First-principles data

According to one-shot HSE06 on r²SCAN+rVV10 orbitals and geometries, an unsupported 6-cation-layer HfO2 (101) slab cleaved from the tetragonal P42/nmc phase (indexed on a 3.6 × 3.6 × 5.2 Å cell, bare, doped with 1 Ce for Hf per 45 Å² cell, dopants in the outermost cation layer) (remark: not checked against measurements; the doped film is only metastable) has a solution energy (taking up fluorite CeO2 and giving off monoclinic HfO2) of -0.768 eV per Ce.